r2SCAN meta-GGA gives TaMn2Ga5 (I4/mmm) a number of 5d electrons per tantalum atom in filled states of 4.3, a DOS-weighted average of E − EF over occupied Ta 5d states of -2.97 eV, a number of 3d electrons per manganese atom in filled states of 5.8, a DOS-weighted average of E − EF over occupied Mn 3d states of -2.55 eV, a number of 4s electrons per gallium atom in filled states of 1.0 and a DOS-weighted average of E − EF over occupied Ga 4s states of -7.45 eV. r2SCAN meta-GGA gives Mg2Rh5Ge (Pbam) an average QTAIM atomic volume of Mg of 4.8 Å3, an average QTAIM atomic volume of Rh of 18.1 Å3 and an average QTAIM atomic volume of Ge of 12.7 Å3. HSE06 hybrid DFT gives LiEuBO3 (C2/m) a theoretical bandgap energy of 2.0 eV. r2SCAN meta-GGA gives Ta5Nb2W5 (C2/m) a formation energy from the elements of -0.1 eV/atom. r2SCAN+rVV10 shifted to the HSE06 gap predicts that Rb2NpCl6 (Fm-3m) has a threshold energy for direct absorption of 10 per micrometer of 5.43 eV, a direct absorption coefficient at 589 nm of 0.00 per μm and an ideal solar cell efficiency for a 0.5 μm thick absorber with direct absorption only of 0.3 %. r2SCAN meta-GGA predicts that Ca3RhZn3 (C2/m) has a number of 4d electrons per rhodium atom in filled states of 9.0, a DOS-weighted average of E − EF over occupied Rh 4d states of -2.02 eV, a number of 3d electrons per zinc atom in filled states of 10 and a DOS-weighted average of E − EF over occupied Zn 3d states of -7.27 eV. r2SCAN meta-GGA gives CeRh6Si4 (P-6m2) an average partial charge on cerium by Bader partitioning of 1.61 e, an average partial charge on rhodium by Bader partitioning of -0.70 e and an average partial charge on silicon by Bader partitioning of 0.65 e. r2SCAN meta-GGA predicts that AgBiIn4S8 (R3m) has a ratio of bulk modulus to shear modulus of 3.44, a compressional wave velocity of 4.27 km s⁻¹, a transverse sound velocity of 1.95 km s⁻¹, an average sound speed v_avg of 2.20 km s⁻¹, a Debye temperature of 227 K and a κL,min of 0.55 W/(m·K).